First-principles data

Formula	Symmetry	Functional	Modulus of elasticity in shear [GPa]	Tensile modulus [GPa]	observed
orthorhombic KCuBeTiSe3S	No. 40	DFT (r2SCAN)	13	33	-
orthorhombic HgCd2Te3	No. 36	r²SCAN+rVV10	13	35	-
tetragonal CaY2Hf3Te3	No. 139	DFT (r2SCAN)	35	90	-
hexagonal KNa2LaPd6B2	No. 191	DFT (r2SCAN)	21	57	-
cubic ThBe13	No. 226	DFT (r2SCAN)	127	281	-
triclinic Sn(AsO4)(OH)·H2O	No. 2	DFT (r2SCAN)	25	63	-
Dy4Cu6S9	P-3m1	DFT (r2SCAN)	34	89	-
tetragonal Pt5Cd3	No. 139	DFT (r2SCAN)	50	137	-
hexagonal SrGa4O7	No. 176	DFT (r2SCAN)	68	177	-
Ti2TaAuC2	P63/mmc	DFT (r2SCAN)	89	233	-
scheelite-type silver pertechnetate	-	DFT (r2SCAN)	14	37	-
Hg5Cd5Te2S8	C2	r²SCAN+rVV10	14	40	-
orthorhombic La2Se2S	No. 62	r²SCAN+rVV10	30	77	-
monoclinic Nb35WN18	No. 8	DFT (r2SCAN)	134	345	-
trigonal Sc7Ge2B10Bi	No. 156	DFT (r2SCAN)	100	236	-
Sc2Hf3N6	C2/m	DFT (r2SCAN)	132	326	-
orthorhombic TiSi2P2SeS	No. 62	DFT (r2SCAN)	19	47	-
monoclinic BeGaAlGeN4	No. 7	DFT (r2SCAN)	136	334	-
tetragonal FePt4Cd	No. 123	DFT (r2SCAN)	61	166	-
Cs5LiY6Se12	P321	r²SCAN+rVV10	20	49	-
monoclinic Zn2TeS	No. 8	DFT (r2SCAN)	30	77	-
bcc tantalum	-	DFT (r2SCAN)	67	181	shear modulus 68.6 GPa (bcc), Young's modulus 186 GPa (bulk)
Ca2BiO2(AsO4)	Cmc21	DFT (r2SCAN)	32	84	-
orthorhombic Lu4GaTe3	No. 65	DFT-PBEsol	35	89	-